{"compound": "reaction RuO(chd)* → Ru(chd)* + O* on Ru(10-15) precovered with 11.8 O per nm²", "system": "1.35 nm² cell, chd: 1,3-cyclohexadiene", "method": "rev-vdW-DF2", "remark": "the layer rearranges into a higher form than its reference, and a lower one may exist; the search may have missed a lower arrangement of the layer", "r(Ru···O) of the scissile bond in the transition structure [Å]": 2.48, "absolute value of the transition-state imaginary frequency, frozen slab [cm^-1]": 47, "Q_ads^TS (Bader, net) [e]": -0.23, "zero-point vibrational energy correction to the forward reaction barrier [eV]": -0.02}